Calculated properties

AuTeO<sub>4</sub> [P2<sub>1</sub>/c]
functional: DFT-HSE06
calculated minimum vertical gap between the valence and conduction bands: 0.76 eV

SnCuNd<sub>3</sub>S<sub>7</sub> [P6<sub>3</sub>]
functional: DFT-r2SCAN
remark: 4f levels left out
calculated minimum vertical gap between the valence and conduction bands: 2.03 eV
calculated band gap including spin-orbit coupling: 2.02 eV
calculated direct band gap with SOC: 2.02 eV

SnB5O7F3 [Cmc21]
functional: DFT-HSE06
calculated minimum vertical gap between the valence and conduction bands: 6.45 eV
calculated band gap including spin-orbit coupling: 6.15 eV
calculated direct band gap with SOC: 6.24 eV

TaGaMnO<sub>6</sub> [P4<sub>2</sub>nm]
functional: DFT-HSE06
calculated minimum vertical gap between the valence and conduction bands: 2.56 eV
calculated band gap including spin-orbit coupling: 2.56 eV

C<sub>12</sub>H<sub>14</sub>Br<sub>2</sub>CuN<sub>2</sub> [P2<sub>1</sub>/c]
functional: DFT-HSE06
calculated minimum vertical gap between the valence and conduction bands: 2.89 eV

SrBaAsBr [R3m]
functional: DFT-HSE06
calculated minimum vertical gap between the valence and conduction bands: 2.00 eV
calculated band gap including spin-orbit coupling: 1.85 eV

La<sub>2</sub>AsH<sub>3</sub> [C2/m]
functional: DFT-HSE06
calculated minimum vertical gap between the valence and conduction bands: 1.74 eV
calculated band gap including spin-orbit coupling: 1.42 eV

monoclinic CuF2 [P21/c]
functional: DFT-HSE06
calculated minimum vertical gap between the valence and conduction bands: 4.88 eV